Ga-I(0 1 0), 19.1 Å thin film / DFT (LDA) (remark: doubtful: it includes the strain energy of another functional's geometry) / specific surface energy 1.22 J m-2; vs experimental value: Ga (Cmce): mean surface energy = 0.77 J/m² (293 K)